Computed values

[HSE06 hybrid DFT] TiRh5 (Cmmm), (100) surface, 5.7 Å film: work function φ = 4.62 eV
[PET-OMat-S (machine-learned potential)] Y2Au3AgGa4 (P-4m2), neutral Y interstitial, 30-atom cell, from the pure elements: defect formation energy = 1.08 eV
[DFT (PBEsol)] tetragonal Fe2NbPd9 (P4/mmm, tetragonal), V_{Pd}^0 defect (site 1 of 4), 48-atom supercell, elemental reference states (remark: not the ground state): defect formation energy = 2.03 eV
[DFT (PBEsol)] hexagonal Co5Fe(10-10) slab (P-62m, hexagonal), 3.7 Å slab: γ_surf = 2.90 J/m^2
[r2SCAN meta-GGA] orthorhombic ordered Sn0.25Si0.25Ge0.5(110) slab (Imm2, orthorhombic), H-terminated 11.8 Å slab: conduction band minimum below the vacuum level = 3.46 eV
[DFT-LDA] orthorhombic IrLiMgZn (F222, orthorhombic) (remark: doubtful: it includes the strain energy of another functional's geometry): energy relative to the composition-weighted average of MgIrZn2 and MgIrLi2 in their I4/mmm forms = -51.58 meV per atom
[PET-OMat-S (machine-learned potential)] tetragonal CaFeRuSi2 (I-4m2, tetragonal), V_{Ru}^0 defect, 25-atom supercell, elemental reference states: defect formation energy = 2.11 eV
[DFT (PBEsol)] orthorhombic Al4Co2CuNi (Amm2, orthorhombic), V_{Al}^0 defect (site 1 of 2), calculated in a cell of 32 atoms: DOS near EF (about ±0.4 eV) = 0.551 states/eV per atom
[HISS] tetragonal InPtRh2(100) slab (I4/mmm, tetragonal), 4.0 Å slab: work function φ = 4.90 eV
[HSEsol] rhombohedral Sc2Y3(11-20) slab (R-3m, rhombohedral), 3.4 Å slab (remark: doubtful: it includes the strain energy of another functional's geometry): γ_surf = 1.31 J/m^2
[HSE06 hybrid DFT] cubic AgInLaMg(110) slab (F-43m, cubic), 7.7 Å slab: DOS near EF (about ±0.2 eV) = 0.375 states/eV per atom
[HSE06 hybrid DFT] monoclinic Ag5Al3 (Cm, monoclinic), V_{Al}^0 defect (next to 8 Ag and 4 Al), supercell of 32 atoms, under silver-rich conditions (remark: doubtful: it includes the strain energy of another functional's geometry): defect formation energy = 0.63 eV
[DFT (PBEsol)] Ir3Ni (P-6m2), (11-20) surface, 8.1 Å film: γ_surf = 3.08 J/m^2
[RPA@r2SCAN] ZrTiSe4 (P2/m): energy relative to the composition-weighted average of TiSe2 and ZrSe2 in their P-3m1 forms = 22.52 meV per atom
[r2SCAN meta-GGA] trigonal As2O6Ra(10-11) slab (P-31m, trigonal), 7.0 Å slab: conduction band minimum below the vacuum level = 2.28 eV
[r2SCAN meta-GGA] CoC4N6 (Pnnm), S substituting for N (next to 1 C), 1 in 24 (remark: doubtful): theoretical largest Eg near the Fermi energy = 0.679 eV, theoretical energy separation between the highest filled and lowest empty states = 0.679 eV